formula; case; method; remark; nuclear quadrupole coupling constant C_Q of ¹⁷O [MHz]
amorphous InGaZnO4; "O atom (bonded to 3 In; 3.69 Å from the defect) at an O vacancy holding one H (charge -1; as H on metal; the missing O was bonded to 1 In, 2 Ga and 1 Zn; nearest metals Ga at 2.0 Å, Zn at 2.0 Å, Ga at 2.2 Å, In at 2.4 Å and Zn at 3.3 Å)"; HSE06 on r2SCAN geometries; "such values missed their lab check; a learned potential made the glass; it may ionize in a larger cell; metals trap two of the electrons, and in HSE06 such forms are almost never as stable as charge +1"; 5.44